Computed values

| crystal | symmetry | method | remark | energy relative to the composition-weighted average of Ge5Si2C5 and Ge5Sn2C5 in their Pm forms [meV/atom] |
|---|---|---|---|---|
| Ge5SnSiC5 | Pm | PET-OMat-S (machine-learned potential) | doubtful: the cell and its end members may not have kept one structure | 89.24 |